w-AlN, vanadium replacing Al, net spin moment: 2 μB for charge 0, 3 μB for charge -1
functional: HSE06
transition level above valence band (0/-1): 4.67 eV
transition level below conduction band (0/-1): 0.92 eV

hexagonal BN, N_B, net spin moment: 0 μB for charge +2, 1 μB for charge +1
functional: HISS
remark: this method missed its lab check
transition level above valence band (+2/+1): 0.39 eV
transition level below conduction band (+2/+1): 5.86 eV

4H-SiC in P63mc, C on Si's site next to F on C's site, on the hexagonal site of Si and the quasi-cubic site of C, net spin 0 μB at charge +3 and 1 μB at charge +2, in a metastable form at charge +3
functional: DD-r²SCAN
transition level above valence band (+3/+2): 0.93 eV
transition level below conduction band (+3/+2): 2.58 eV

α-Al₂O₃, Tc_Al, net spin moment: 2 μB for charge 0, 1 μB for charge -1
functional: r2SCAN
remark: this method missed its lab check
transition level above valence band (0/-1): 4.78 eV
transition level below conduction band (0/-1): 2.37 eV

cubic CaF₂ in Fm3̄m, Re_Ca
functional: HSE06
remark: spin-orbit coupling matters here, and is left out; less sure for a partly filled d or f shell; the host's gap may be too narrow
transition level above valence band (-2/-3): 9.04 eV
transition level below conduction band (-2/-3): 0.40 eV

vacancy of In beside an adatom of H in free-standing monolayer InSe
functional: dielectric-dependent range-separated hybrid r²SCAN
remark: such values missed their lab check
transition level above valence band (0/-1): 2.70 eV
transition level below conduction band (0/-1): 0.48 eV
transition level relative to the vacuum level (0/-1): -4.25 eV
transition level above valence band (-1/-2): 2.96 eV
transition level below conduction band (-1/-2): 0.22 eV
transition level relative to the vacuum level (-1/-2): -3.99 eV

beta-Ga2O3 in C2/m, Zn on Ga's site next to Zn on Ga's site, in its lowest form at each charge
functional: r2SCAN
remark: the pair may not be bound; its two charges lie on unlike sites or axes; not checked against measurements
transition level above valence band (-1/-2): 0.99 eV
pressure coefficient of the transition level's height above the valence band (-1/-2): 1 meV/GPa
pressure coefficient of the transition level's depth below the conduction band (-1/-2): 44 meV/GPa

sphalerite (SZn), Ti_Zn
functional: r²SCAN with HSE06 band edges
remark: less sure for a partly filled d or f shell; the host's gap may be too narrow; this method missed its lab check
transition level above valence band (+2/+1): 0.95 eV
transition level below conduction band (+2/+1): 2.43 eV
transition level above valence band (+1/0): 1.95 eV
transition level below conduction band (+1/0): 1.43 eV

diamond (C), Be_C–Hᵢ complex, net spin moment: 1 μB for charge 0, 0 μB for charge -1
functional: HSE06
transition level above valence band (0/-1): 0.78 eV
transition level below conduction band (0/-1): 4.51 eV

A-type La₂O₃, Cu_La, net spin moment: 0 μB for charge 0, 1 μB for charge -1
functional: DD-r²SCAN
remark: it has rearranged away from the named sites
transition level above valence band (0/-1): 1.84 eV
transition level below conduction band (0/-1): 4.19 eV

tetragonal O₄SiZr in I4₁/amd, Ta_Si
functional: DD-RSH-CAM
remark: spin-orbit coupling matters here, and is left out; less sure for a partly filled d or f shell; this method missed its lab check
transition level above valence band (+1/0): 6.13 eV
transition level below conduction band (+1/0): 1.86 eV

InAl3As4 in P-43m, Ir on In's site, an ordered alloy
functional: DD-RSH-CAM
remark: spin-orbit coupling matters here, and is left out; less sure for a partly filled d or f shell
transition level above valence band (+1/0): 0.80 eV
transition level below conduction band (+1/0): 1.46 eV
transition level above valence band (0/-1): 1.13 eV
transition level below conduction band (0/-1): 1.13 eV

m-HfO₂, W_Hf–V_O complex, O sublattice position coordinated by 4 Hf atoms, mean separation 2.20 Å, total spin magnetization 2 μB (charge state +2), 1 μB (charge state +1), metastable state of the +2 defect
functional: HSE06
transition level above valence band (+2/+1): 3.08 eV
transition level below conduction band (+2/+1): 2.64 eV

titanium atom replacing sulfur in a free-standing 1T-HfS₂ monolayer
functional: HSE06
remark: such values missed their lab check
transition level above valence band (+2/+1): 1.25 eV
transition level below conduction band (+2/+1): 0.94 eV
transition level relative to the vacuum level (+2/+1): -5.81 eV
transition level above valence band (-1/-2): 2.68 eV
transition level below conduction band (-1/-2): -0.50 eV
transition level relative to the vacuum level (-1/-2): -4.38 eV